Simulation summary

## cleavage of the Si–O bond by HF in water for the Si(OH)₃-OSi(OH)₃ cluster model of SiO₂, 1 further explicit water, etchant at 1 mol/L, associative path
r²SCAN-D4/SMD//B3LYP-D4 results
remark: this method missed its lab check; in ωB97M-V/SMD it lies below a neighboring minimum, so is no barrier from that side
ΔG(isolated reactants → Si–O cleavage TS4) at 25 °C: 30.5 kJ/mol